hexagonal Au5Y3(10-10) [P-62m, hexagonal], 6.3 Å film
functional: hybrid DFT (HSE06)
calculated bandgap energy: 0.00 eV

monoclinic Zn5Cu4Ba2 [C2/m, monoclinic]
functional: hybrid DFT (HSE06)
calculated bandgap energy: 0.00 eV

hexagonal Ga5RhZr3(10-10) [P-62m, hexagonal], 22.9 Å film
functional: HISS
calculated bandgap energy: 0.00 eV

hexagonal gallium(III) nitride (GaN) [P-6m2, hexagonal]
functional: DD-r²SCANH
calculated bandgap energy: 2.92 eV
expt.: GaN (hexagonal): band gap 3.4 eV (298 K, direct, approximate)

tetragonal ZrCuP2 [P4/nmm, tetragonal]
functional: DFT (r2SCAN)
calculated bandgap energy: 0.00 eV

hexagonal niobium disulphide (NbS2) [P-6m2, hexagonal], free-standing 2D crystal, 1 layer
functional: vdW-DF-C09
calculated bandgap energy: 0.00 eV
expt.: bulk NbS2 (phase not stated): band gap 0 eV (a metal, no gap)

Ta5Nb4Pd [P4/mmm]
functional: hybrid DFT (HSE06)
calculated bandgap energy: 0.00 eV

trigonal Al2Nb3ZrC2(11-20) [P3m1, trigonal], 4.7 Å film
functional: hybrid DFT (HSE06)
calculated bandgap energy: 0.00 eV

hexagonal Bi2In6Ni [P-62m, hexagonal]
functional: DFT (r2SCAN)
calculated bandgap energy: 0.00 eV

LaIr2In2 [I4/mmm]
functional: DFT-PBEsol
calculated bandgap energy: 0.00 eV

Ca3W2N6 [I4/mmm], (101) surface, 7.6 Å film
functional: HISS+SOC
calculated bandgap energy: 2.03 eV

triclinic Bi3SbSe8 [P1, triclinic]
functional: r²SCANh
calculated bandgap energy: 1.24 eV

hexagonal NiHfP(11-20) [P63/mmc, hexagonal], 7.4 Å film
functional: MS-PBEl
calculated bandgap energy: 0.00 eV

rhombohedral LaCaPTe [R3m, rhombohedral]
functional: hybrid DFT (HSE06)
calculated bandgap energy: 1.37 eV

monoclinic Bi3AsSe2(010) [C2/c, monoclinic], 6.9 Å film
functional: hybrid DFT (HSE06)
calculated bandgap energy: 0.00 eV

tetragonal Zn2CdMg2S5 [I-4m2, tetragonal]
functional: hybrid DFT (HSE06)
calculated bandgap energy: 3.36 eV

triclinic SnInCuTe2Se2 [P1, triclinic]
functional: revM06
calculated bandgap energy: 2.60 eV

CsCaInBr6 [P312], (11-20) surface, 14.4 Å film
functional: DFT-PBEsol
calculated bandgap energy: 2.37 eV

trigonal Zn3Sr2Ba2F14 [P3, trigonal]
functional: hybrid DFT (HSE06)
calculated bandgap energy: 7.34 eV

orthorhombic Ti3O4 [Fmmm, orthorhombic]
functional: r²SCAN+rVV10
calculated bandgap energy: 0.00 eV

Pd2Au2Ag3 [C2/m]
functional: hybrid DFT (HSE06)
calculated bandgap energy: 0.00 eV

trigonal Bi2Sn2Cu3Au(11-20) [P3m1, trigonal], 6.4 Å film
functional: hybrid DFT (HSE06)
calculated bandgap energy: 0.00 eV

tetragonal AuVNb2(110) [P4/mmm, tetragonal], 6.8 Å film
functional: hybrid DFT (HSE06)
calculated bandgap energy: 0.00 eV

monoclinic AlGaAsSb(010) [Cm, monoclinic], 5.3 Å film
functional: hybrid DFT (HSE06)
calculated bandgap energy: 0.00 eV